Compound	Space group	System	Theory	Ionization energy [eV]
trigonal AlBNP (11$\bar{2}$0)	P3m1, #156	11.1 Å thick	PBEsol	4.98